{"compound": "TaSiC2", "space_group": "P3m1", "system": "neutral Si vacancy (site 4 of 4), 48-atom cell", "method": "DFT-LDA", "density of states within about 0.4 eV of the Fermi level [states/eV per atom]": 0.333}
{"compound": "In2MnFeO6", "space_group": "P-6m2", "system": "Sn substituting for In, 1 in 6", "method": "r²SCAN", "remark": "not the ground state; doubtful", "density of states within about 0.4 eV of the Fermi level [states/eV per atom]": 0.157, "spin polarisation near the Fermi level [%]": -27.62}
{"compound": "MgCu4Sn", "space_group": "F-43m", "system": "Ga substituting for Sn, 1 in 4", "method": "GGA-PBE", "remark": "doubtful", "density of states within about 0.4 eV of the Fermi level [states/eV per atom]": 0.257}
{"compound": "LiAu intermetallic", "space_group": "R-3m", "method": "GGA-PBE", "density of states within about 0.4 eV of the Fermi level [states/eV per atom]": 0.225}
{"compound": "GeSi7", "space_group": "R3", "method": "GFN1-xTB (tight binding)", "density of states within about 0.4 eV of the Fermi level [states/eV per atom]": 0.207}
{"compound": "SbNbS4", "space_group": "P3m1", "method": "PBE+D3(BJ)", "density of states within about 0.4 eV of the Fermi level [states/eV per atom]": 0.531}
{"compound": "Ta2Nb3N5 (tantalum niobium nitride)", "space_group": "P-6m2", "system": "neutral Ta vacancy, 40-atom cell", "method": "GGA-PBEsol", "density of states within about 0.4 eV of the Fermi level [states/eV per atom]": 0.227}
{"compound": "Ti5NbRu6 intermetallic", "space_group": "I4/mmm", "system": "Hf atom occupying a Ti lattice site (site 3 of 3), 20% Hf", "method": "r²SCAN", "density of states within about 0.4 eV of the Fermi level [states/eV per atom]": 0.453}
{"compound": "rock salt SiC", "space_group": "Fm-3m", "method": "r2SCAN+rVV10", "remark": "doubtful", "density of states within about 0.4 eV of the Fermi level [states/eV per atom]": 0.085}
{"compound": "LaAuSb2 (lanthanum gold antimonide)", "space_group": "P4/nmm", "method": "GGA-PBEsol", "density of states within about 0.4 eV of the Fermi level [states/eV per atom]": 0.287}
{"compound": "Hf2S2SeTe", "space_group": "P3m1", "method": "r2SCAN+D3(BJ)", "density of states within about 0.4 eV of the Fermi level [states/eV per atom]": 0.167}
{"compound": "NbMoSSe3", "space_group": "P3m1", "system": "Ta atom occupying a Nb lattice site (next to 3 S and 3 Se), 16.7% Ta", "method": "rev-vdW-DF2", "density of states within about 0.4 eV of the Fermi level [states/eV per atom]": 0.372}
{"compound": "WMo2CrN4", "space_group": "P3m1", "system": "neutral Mo vacancy (site 2 of 2), 32-atom cell", "method": "r²SCAN", "remark": "doubtful", "density of states within about 0.4 eV of the Fermi level [states/eV per atom]": 0.516}
{"compound": "AgSnSe2 (silver tin selenide)", "space_group": "R-3m", "system": "Sb atom occupying a Sn lattice site, 1 in 7", "method": "rSCAN", "density of states within about 0.4 eV of the Fermi level [states/eV per atom]": 0.258}
{"compound": "Zr2Ir intermetallic", "space_group": "I4/mcm", "system": "Nb atom occupying a Zr lattice site, 1 in 16", "method": "GGA-PBEsol", "density of states within about 0.4 eV of the Fermi level [states/eV per atom]": 1.120}
{"compound": "CoNiAs2 (cobalt nickel arsenide)", "space_group": "Pnnm", "system": "(001) face, 7.2 Å film", "method": "DFT-LDA", "density of states within about 0.4 eV of the Fermi level [states/eV per atom]": 0.669}
{"compound": "K2BiPb3 intermetallic", "space_group": "R-3m", "method": "vdW-DF-cx", "remark": "doubtful: the k-mesh, or the interpolation on it, may be too coarse", "density of states within about 0.4 eV of the Fermi level [states/eV per atom]": 0.431, "energy of mixing from KBi2 and KPb2 in the Fd-3m structure [meV/atom]": -5.220}
{"compound": "LaCu2Ge2 (lanthanum copper germanide)", "space_group": "I4/mmm", "system": "Zn atom occupying a Ge lattice site, 1 in 10", "method": "GGA-PBE", "density of states within about 0.4 eV of the Fermi level [states/eV per atom]": 0.335}
{"compound": "WB", "space_group": "C2/c", "system": "neutral O interstitial, 32-atom cell", "method": "r2SCAN+rVV10", "density of states within about 0.4 eV of the Fermi level [states/eV per atom]": 0.285}
{"compound": "Fe2B (iron boride)", "space_group": "I4/mcm", "system": "C atom occupying a B lattice site, 25% C", "method": "r²SCAN", "density of states within about 0.4 eV of the Fermi level [states/eV per atom]": 0.462, "spin polarisation near the Fermi level [%]": -33.21, "net spin moment of the cell [μB]": 18.69, "largest spin moment on one atom [μB]": 2.497}
{"compound": "TaSTe", "space_group": "I-4m2", "system": "neutral S vacancy, 24-atom cell", "method": "DFT-LDA", "remark": "doubtful", "density of states within about 0.4 eV of the Fermi level [states/eV per atom]": 0.645}
{"compound": "NbMoS4 (niobium molybdenum sulfide)", "space_group": "Pmma", "system": "Ta atom occupying a Nb lattice site, 1 in 4", "method": "PBE+D3(BJ)", "remark": "doubtful", "density of states within about 0.4 eV of the Fermi level [states/eV per atom]": 0.446}
{"compound": "ThSiS", "space_group": "I4/mmm", "system": "As atom occupying a Si lattice site, 1 in 10", "method": "r2SCAN+SOC", "density of states within about 0.4 eV of the Fermi level [states/eV per atom]": 0.206}
{"compound": "Fe3CoNi8", "space_group": "Pmmm", "method": "GGA-PBE", "density of states within about 0.4 eV of the Fermi level [states/eV per atom]": 0.838, "spin polarisation near the Fermi level [%]": -56.79, "largest spin moment on one atom [μB]": 2.888}
{"compound": "CoNiAl2 intermetallic", "space_group": "P2/m", "system": "Cu atom occupying a Ni lattice site, 12.5% Cu", "method": "GGA-PBE", "density of states within about 0.4 eV of the Fermi level [states/eV per atom]": 0.720, "spin polarisation near the Fermi level [%]": -32.16, "largest spin moment on one atom [μB]": 0.710}
{"compound": "NiSi", "space_group": "Pmmn", "system": "Zn substituting for Ni, 1 in 16", "method": "GGA-PBEsol", "density of states within about 0.4 eV of the Fermi level [states/eV per atom]": 0.329}
{"compound": "Ta3Nb4VN8 (tantalum niobium vanadium nitride)", "space_group": "Cm", "system": "neutral Nb vacancy (site 3 of 4), 32-atom cell", "method": "GGA-PBEsol", "density of states within about 0.4 eV of the Fermi level [states/eV per atom]": 0.252}
{"compound": "WVS3Se", "space_group": "P3m1", "method": "PBE+D3(BJ)", "density of states within about 0.4 eV of the Fermi level [states/eV per atom]": 0.275, "spin polarisation near the Fermi level [%]": -15.45, "largest spin moment on one atom [μB]": 0.652}
{"compound": "AgCu5Sn2 intermetallic", "space_group": "Pmm2", "method": "r²SCAN", "density of states within about 0.4 eV of the Fermi level [states/eV per atom]": 0.246}
{"compound": "Pd", "space_group": "Fm-3m", "method": "LAK", "remark": "doubtful", "density of states within about 0.4 eV of the Fermi level [states/eV per atom]": 1.625}
{"compound": "Mo4Al2CN", "space_group": "P-3m1", "system": "Zn substituting for Al, 12.5% Zn", "method": "GGA-PBE", "remark": "doubtful: the cells may differ in a second way, such as a distortion that only some of them made, so their differences needn't come from the stated change", "density of states within about 0.4 eV of the Fermi level [states/eV per atom]": 0.703}
{"compound": "WIrO4", "space_group": "P-421m", "method": "GGA-PBEsol", "density of states within about 0.4 eV of the Fermi level [states/eV per atom]": 0.460}